DFT results

In7Si2O8 (Fm-3m)
functional: DFT-PBEsol
net spin moment: 0.00 μB per atom

La2AlI3 (P-3m1)
functional: DFT-PBEsol
remark: the magnetic order is undecided
net spin moment: 0.17 μB per atom

In3SiO6 (Cmc21)
functional: DFT-r2SCAN
net spin moment: 0.00 μB per atom

Bi2O3 (P63mc)
functional: r2SCANh
net spin moment: 0.00 μB per atom